Calculated properties

CsPbSb (P63mc), temperature: 600, bands: hse06, carriers: holes, doping: 19
functional: phonons at Γ and the response to a field (r²SCAN+rVV10)
static permittivity, as AMSET was given it: 13.1
polar phonon's effective energy: 12 meV

CaPd3Ti4O12 (Im-3)
functional: r2SCAN meta-GGA
net moment: 0.00 μB/atom

titanium tin oxide TiSn3O8 (Pc)
functional: r2SCAN meta-GGA
shear modulus: 96 GPa
Young's modulus: 248 GPa

lead lutetium oxide Pb4Lu2O7 (P-42m)
functional: r2SCAN meta-GGA
energy of formation: -2.13 eV/atom

CaMnO3 (Pnma), (012) surface
functional: r2SCAN meta-GGA
surface energy: 1.58 J/m2

Na3Ca4(N3)3F8 (C2/m)
functional: r²SCANh, of the electrons alone, at long wavelengths
birefringence: 0.212
refractive index: 1.482

molybdenum technetium silicide MoTc4Si3 (C2/m), (101) surface plane
functional: r2SCAN meta-GGA
surface energy: 2.31 J/m2

alpha-PrIr2Si2
functional: the free ion's multiplets
free f ion's effective moment at 300 K: 3.6 μB

gallium aluminum phosphide Ga2AlP3 (P3m1)
functional: a thermal average over PBEsol's bands (fitted to HSE06's, with spin-orbit coupling)
holes' conductivity mass on HSE06's bands: 0.565 mₑ

Mg4BeSi10O25 (P2/c)
functional: r2SCAN meta-GGA
shear modulus: 30 GPa
Young's modulus: 77 GPa

yttrium technetium silicide YTc3Si2 (Cmcm)
functional: r²SCAN+rVV10
computed band gap: 0.00 eV

Nd2PdPtO5 (Pm)
functional: r2SCAN meta-GGA
bulk modulus: 156 GPa